DFT results

With TASK, we obtain for Sb on Si's site near the interface of SiO2 on Si0.75Ge0.25(001) strained to Si (1.7 Å into the amorphous SiO2 from interface 1, at a site bonded to 4 O) (remark: one site in one model; one charge is only metastable; includes a wider rearrangement of the stack; the same calculation in HSE06 missed its lab check) a trap energy ET − EV for the +1/0 transition, with respect to the Si0.75Ge0.25 valence band of -0.33 eV. Calculations on Ti on Si's site near the interface of pseudomorphic Si0.75Ge0.25 on Si(001) (2.0 Å into the Si from interface 1, at a site bonded to 4 Si) with HISS (remark: one site in one model) yield a trap energy ET − EV for the 0/-1 transition, with respect to the Si0.75Ge0.25 valence band of 0.68 eV.